crystal	space group	theory	result
Nd$_{5}$NSe$_{4}$	R-3m, no. 166	r²SCAN	bulk modulus 87 GPa
AgTa$_{3}$	C2/m, no. 12	r²SCAN	volume 17.9 Å³/atom